## monoclinic ordered Ta₀.₇₅Nb₀.₂₅As [#5]
GGA-PBEsol results
bulk modulus: 188 GPa

## tetragonal MoAg₈ [#139]
SevenNet-l3i5 (machine-learned potential) results
bulk modulus: 95 GPa

## Hg3Ga3Te2SeI3 [P31m]
PET-MAD-S 1.6+D3(BJ) (machine-learned potential) results
bulk modulus: 24 GPa

## Cs2PbZn2Se4 [C2/m]
GGA-PBEsol results
bulk modulus: 27 GPa